| Crystal | Symmetry | Case | Functional | Remark | Result |
|---|---|---|---|---|---|
| copper dialuminide | #140 | Cl randomly substituted for Al, 9% of Al sites, equivalent to 6.2 per 100 total lattice sites | r²SCAN on PBEsol geometries | the lattice partly rebuilt itself on relaxing | approx. Cu share of PDOS(EF) 55 %; approx. Al share of PDOS(EF) 41 %; approx. Cl share of PDOS(EF) 5 % |
| GaN(0001), with H on three in four of the top Ga atoms | - | recoil ejection of N from the surface, kick along the outward normal to the N atom, which has 4 N-Ga bonds to the surface and lies 2.31 Å below the highest atom, 1.05 nm² cell at 0 K | r2SCAN meta-GGA | not checked against measurements | energy cost of removing a neutral nitrogen atom with all atomic positions fixed 8.31 eV |
| boron monoarsenide | #216 | tensile axis [100], superimposed isotropic tension held at 2 GPa, remaining stresses relaxed, with the hydrostatically expanded crystal as the stress and strain reference | r2SCAN meta-GGA | - | dilatation at 30% applied strain in tension 28.9 %; dilatation at 32.5% applied strain in tension 31.5 %; dilatation at 35% applied strain in tension 34.1 %; dilatation at 37.5% applied strain in tension 36.5 % |
| cleavage of the Si–O bond by H₃PO₄ in water for the SiF₃-OSi(OH)₃ cluster model of SiO₂ | - | with 4 extra explicit water molecules and 1 M etchant, via an associative route | r²SCAN-D4/SMD//B3LYP-D4 | this method missed its lab check | Gibbs free energy of the third intermediate (adduct) relative to the separated reactants at 25 °C 13.3 kJ mol⁻¹; relative Gibbs energy of intermediate 4 (adduct, 25 °C, separated reactants taken as zero) 30.0 kJ mol⁻¹; ΔGPC relative to isolated reactants (T = 25 °C) 11.8 kJ mol⁻¹ |
| moly disilicide | #139 | Nbᵢ migration | RPBE on r²SCAN geometries | not checked against measurements; may not be converged with the cell's size | formation energy of the highest transition state for Nb migration, referenced to bulk Nb 8.29 eV |
| monoclinic zirconium(IV) oxide | #14 | Ta–Y complex (Ta_{Zr}–Y_{Zr}), charge +1, spin 1/2, about C1 symmetry, nucleus: O with 3 Zr at 2.07 to 2.18 Å, 2.68 Å from the atom with the most spin | PBEsol on HSE06 geometries | - | Fermi contact hyperfine coupling a_iso of ¹⁷O -6.56 MHz; electron–nuclear dipolar coupling constant T for ¹⁷O (A∥ = A_iso + 2T) -13.9 MHz; ¹⁷O NQCC 1.09 MHz; spin density integrated over the atom's Voronoi cell 0.090 electrons |
| the gas-phase protolysis PtF5I + HI → PtF4I2 + HF | - | - | PBE0-D3(BJ)//ωB97X-D3(BJ) | the same calculation in ωB97M-V missed its lab check on transition metals' reaction enthalpies; strong spin-orbit coupling is left out | ΔH of reaction at 298 K -140.9 kJ mol⁻¹ |
| Mo substituting for W at the coincidence interface of tetragonal WSi2(110) with Ti-terminated TiN(111) | - | one solute atom per 0.71 nm², matched at 4:9 surface cells, rotated by 0.2°, TiN strained by 1.2% and 0.4% | RPBE | the same calculation in r2SCAN missed its lab check; an idealized interface, with no sites tried inside the TiN; the conductor would break within itself first | Rice-Wang embrittlement energy per solute atom, signed negative for embrittlers and positive for cohesion enhancers, solute ending up on the TiN fracture surface 3.25 eV |
| oxygen vacancy in amorphous In–Ga–Zn–O (In:Ga:Zn = 3:1:1) | - | - | HSE06 + transition-state theory with r²SCAN prefactors | a learned potential made the glass; not checked against measurements | standard deviation over samples of Ea for defect diffusion, charge state +2, T from 100 to 400 °C 0.29 eV |
| otherwise hydrogen-terminated 4H-SiC(0001) surface with steps one bilayer high | - | reaction H(g) + NH2* → NH* + H2(g) (abstraction by a radical) at a surface C atom at a step's edge, H adsorbed on a neighbouring C atom, 2.62 nm² slab cell | ωB97M-V//r²SCAN+rVV10 with a CCSD(T) cluster correction | not checked against measurements | energy of adsorption before reaction, with negative values for bound states -0.02 eV; ΔE_rxn from the separated reactants to the separated products -0.52 eV; reaction energy from separated reactants to adsorbed products, before desorption -0.60 eV; desorption energy E_des (gaseous product) 0.08 eV |
| indium on the hafnium site near the interface of a-HfO₂ on a-In₂O₃ | - | d = 2.2 Å from interface 1 into a-HfO₂, local coordination 6 × O | HISS | one site in one model; involves a charge at which the stack's own anions bond to each other; the same calculation in HSE06 missed its lab check | effective U for charge state 0 -1.03 eV |
| dissociation of HCHO* into CH₂* and O* on the Si-terminated HfSi(210) surface (lattice parameters b < c < a) | - | - | harmonic transition-state theory on rev-vdW-DF2 | this method missed its lab check on barriers | base-10 logarithm of the forward reaction rate constant in s⁻¹ at 200 °C 5.4; base-10 logarithm of the forward reaction rate constant in s⁻¹ at 300 °C 6.8; base-10 logarithm of the forward reaction rate constant in s⁻¹ at 400 °C 7.9; log10 of the reverse rate constant in s⁻¹ at 300 °C, per site at unit coverages -8.0; base-10 logarithm of the reactive sticking coefficient at 300 °C 0.0 |